According to DD-r2SCAN + one-dimensional multiphonon theory with HSE06 coupling, a complex of a P dopant on a C site and interstitial C in 4H-carborundum (C k-site, spin moment 0 μB at q = +3, 1 μB at q = +2, not the ground-state structure at q = +3 but a metastable one) (remark: it has rearranged away from the named sites; the pair isn't bound at some charges; the carrier changes its orbital on the way; one vibration describes it poorly; the repulsion is overstated; such values missed their lab check badly, and real capture can be far faster) has a direct multiphonon hole capture cross-section at room temperature, charge state +2 of 3e-20 cm².